DFT results

According to LDA, ordered Ta0.5Nb0.5N [P-6m2, No. 187] (remark: doubtful) has a density of states within about 0.2 eV of the Fermi energy of 0.074 states/eV per atom.
According to PBE, the (010) surface of PtCuAl [Ima2] (9.8 Å film) has a density of states within about 0.2 eV of the Fermi energy of 0.297 states/eV per atom.
According to PBEsol, Li2PdIn (1 1 0) [F-43m, No. 216] (film 4.5 angstroms in thickness) has a density of states within about 0.2 eV of the Fermi energy of 0.358 states/eV per atom.
According to PBE, the (111) surface of Nb [Im-3m] (13.2 Å film) has a density of states within about 0.2 eV of the Fermi energy of 1.250 states/eV per atom.
At the LDA level, the (0 0 1) surface plane of nickel monosilicide (NiSi) [Pmmn, No. 59] (film 18.7 angstroms in thickness) shows a density of states within about 0.2 eV of the Fermi energy of 0.357 states/eV per atom.
According to rev-vdW-DF2, Li2Mg4CoAu [R-3m, No. 166] has a density of states within about 0.2 eV of the Fermi energy of 0.526 states/eV per atom.
At the PBE level, the (1 0 0) surface plane of titanium monosilicide (TiSi) [Cmmm, No. 65] (film 14.5 angstroms in thickness) (remark: doubtful: the k-mesh, or the interpolation on it, may be too coarse) shows a density of states within about 0.2 eV of the Fermi energy of 0.706 states/eV per atom.
At the LDA level, the (1 0 0) surface plane of molybdenum diphosphide (MoP2) [C2/m, No. 12] (film 14.9 angstroms in thickness) shows a density of states within about 0.2 eV of the Fermi energy of 0.340 states/eV per atom.
At the PBEsol level, fcc lithium (0 0 1) (film 4.3 angstroms in thickness) shows a density of states within about 0.2 eV of the Fermi energy of 0.617 states/eV per atom.
At the r²SCAN level, Ta4InTe4Se4 (0 0 1) [F-43m, No. 216] (film 11.0 angstroms in thickness) shows a density of states within about 0.2 eV of the Fermi energy of 0.386 states/eV per atom.
At the PBEsol level, RuIr (1 0 0) [C2/m, No. 12] (film 13.2 angstroms in thickness) shows a density of states within about 0.2 eV of the Fermi energy of 1.057 states/eV per atom.
According to PBE+D3(BJ), a sheet of HfSeTe [P3m1] (1 layer) has a density of states within about 0.2 eV of the Fermi energy of 0.226 states/eV per atom.